DFT results

DFT-PBE gives MoCrSe6 in Fm-3m (on the lattice of MoCrS6) a net moment of 0.2 μB/atom.

rSCAN gives a sheet of ZrTe2 (+1.5% biaxial strain in its plane) a density of states within about 0.2 eV of the Fermi level of 0.246 states/eV per atom.